Crystal & Space group & Case & Method & Remark & Result \\
\hline
AlB2-type YB2 & P6/mmm & +1% uniaxial strain along [11-20] & r2SCAN & - & N(E) within ~0.2 eV of EF 0.283 states/eV per atom; average band velocity magnitude at EF 6.515 10⁵ m/s; ħω_p (directional average) 5.142 eV; ρ0λ averaged over transport directions 12.46 10⁻¹⁶ Ω m²; E_strain 1.323 meV atom⁻¹; uniaxial tensile stress (negative in compression) 3.405 GPa \\
rock-salt ScSb & - & - & r2SCAN & - & N(E) within ~0.2 eV of EF 0.145 states/eV per atom; ħω_p (directional average) 2.644 eV; ρ0λ averaged over transport directions 49.24 10⁻¹⁶ Ω m² \\
rhombohedral Sb & R-3m, No. 166 & +0.5% uniaxial strain along [1-100] & PBE+D3(BJ) & doubtful & N(E) within ~0.2 eV of EF 0.090 states/eV per atom \\
cubic LuPd2In & Fm-3m, No. 225 & on the lattice of ScPd2In & LDA & - & N(E) within ~0.2 eV of EF 0.444 states/eV per atom; average band velocity magnitude at EF 7.398 10⁵ m/s \\